Calculations on the gas-phase reaction Hf(MeCp)2Me(OMe) → Hf(MeCp)Me(OMe) + MeCp with PBE0-D3(BJ) yield a shortest Hf-C distance to the leaving ligand in the reactant of 2.500 Å, a longest Hf-C distance to the leaving ligand in the reactant of 2.554 Å, a total Wiberg-Mayer bond order to the leaving ligand of 1.14, a Bader charge on the leaving ligand in the reactant of -0.54 e and an electronic dissociation energy to unrelaxed fragments of 469 kJ/mol.
With PBE0-D3(BJ), we obtain for the gas-phase reaction HfCp2Me2 → HfCpMe2 + Cp a shortest Hf-C distance to the leaving ligand in the reactant of 2.488 Å, a longest Hf-C distance to the leaving ligand in the reactant of 2.531 Å, a total Wiberg-Mayer bond order to the leaving ligand of 1.21, a Bader charge on the leaving ligand in the reactant of -0.52 e and an electronic dissociation energy to unrelaxed fragments of 501 kJ/mol.
With PBE0-D3(BJ), we obtain for the gas-phase reaction HfCp(NMe2)3 → Hf(NMe2)3 + Cp a shortest Hf-C distance to the leaving ligand in the reactant of 2.515 Å, a longest Hf-C distance to the leaving ligand in the reactant of 2.555 Å, a total Wiberg-Mayer bond order to the leaving ligand of 1.02, a Bader charge on the leaving ligand in the reactant of -0.59 e and an electronic dissociation energy to unrelaxed fragments of 475 kJ/mol.